Simulation summary

PBE+D3 run on rhombohedral Al3GaIn3Sb7 [R3m] finished: theoretical band-gap energy = 0.00 eV